## monoclinic HfO2 (P21/c), interstitial Hf, charge -1, spin 1/2, about C1 symmetry, nucleus: O with 4 Hf at 2.14 to 2.28 Å, 3.55 Å from the atom with the most spin
PBEsol on HSE06 geometries results
¹⁷O isotropic hyperfine coupling constant: -2.52 MHz
electron–nuclear dipolar coupling constant T for ¹⁷O (A∥ = A_iso + 2T): -3.23 MHz
¹⁷O quadrupolar coupling constant C_Q: 0.26 MHz
N↑ − N↓ in the atom's Voronoi cell: 0.039 electrons

## low quartz (silicon(IV) oxide), defect pair of a gallium-on-silicon substitution and a carbon-on-silicon substitution, charge 0, spin 1/2, about C1 symmetry, nucleus: O with 1 Si at 1.66 Å, with the most spin
PBEsol on HSE06 geometries results
¹⁷O isotropic hyperfine coupling constant: -20.8 MHz
electron–nuclear dipolar coupling constant T for ¹⁷O (A∥ = A_iso + 2T): -121 MHz
¹⁷O quadrupolar coupling constant C_Q: -14.0 MHz
N↑ − N↓ in the atom's Voronoi cell: 0.835 electrons

## alpha-Al2O3 (R-3c), C on O's site, charge +3, spin 1/2, about C1 symmetry, nucleus: O with 4 Al at 1.85 to 1.97 Å, 2.52 Å from the atom with the most spin
HSE06 results
¹⁷O isotropic hyperfine coupling constant: -15.7 MHz
electron–nuclear dipolar coupling constant T for ¹⁷O (A∥ = A_iso + 2T): -7.63 MHz
¹⁷O quadrupolar coupling constant C_Q: 2.79 MHz
quadrupolar asymmetry parameter η_Q: 0.21
N↑ − N↓ in the atom's Voronoi cell: 0.043 electrons
l = 0 projected spin population in the atom's PAW sphere: 0.002 electrons